[transition-state theory on HSE06-D3(BJ)//r²SCAN+rVV10] amorphous SiO2 with 4.1 OH per nm², reaction PhSH → SPh* + H* (by S-H scission, opening one of the surface's Si-O bonds; PhSH = benzenethiol), 1.45 nm² cell, gas at 10 Pa (remark: r2SCAN+rVV10 missed its lab check on sticking probabilities; one patch of a glass that a learned potential made; the slab has a lower form; with estimated vibrations): log10 of the first-order rate constant for reaction of the adsorbed species, in s⁻¹, at 250 °C = -3.3